Calculated properties

r2SCAN+U predicts that Ca$_2$Mn$_2$O$_5$ [Pbam, No. 55] has a magnetization M of 0.00 μ_B/atom.

r2SCAN+rVV10 predicts that Y$_3$Zr$_2$Sb$_3$ [P6$_3$/mcm, No. 193] has a magnetization M of 0.00 μ_B/atom.

r2SCAN predicts that RbCu$_3$F$_6$ [C2, No. 5] has a magnetization M of 0.20 μ_B/atom.

r2SCAN predicts that Sc$_6$InS$_3$ [P2$_1$/m, No. 11] has a magnetization M of 0.00 μ_B/atom.

r2SCAN+U predicts that NaFe$_3$(PO$_4$)$_3$ [C2/c, No. 15] has a magnetization M of 0.00 μ_B/atom.

r2SCAN predicts that Nb$_{12}$MnAl$_3$ [Pmmm, No. 47] has a magnetization M of 0.02 μ_B/atom.

r2SCAN+U gives V$_2$O$_2$F$_3$ [P$\bar{1}$, No. 2] a magnetization M of 0.43 μ_B/atom.

r2SCAN+rVV10 gives Rb$_3$CeY$_2$S$_6$ [C2/m, No. 12] a magnetization M of 0.08 μ_B/atom.

r2SCAN predicts that V5MnRu2 [I4/mmm] has a magnetization M of 0.01 μ_B/atom.

r2SCAN predicts that HgRh(SO$_4$)$_2$ [P$\bar{1}$, No. 2] has a magnetization M of 0.00 μ_B/atom.

r2SCAN+rVV10 gives RbPdPaTe$_3$ [Cmcm, No. 63] a magnetization M of 0.00 μ_B/atom.

r2SCAN+U+rVV10 gives Fe$_2$NbBr$_8$ [C2/m, No. 12] a magnetization M of 0.00 μ_B/atom.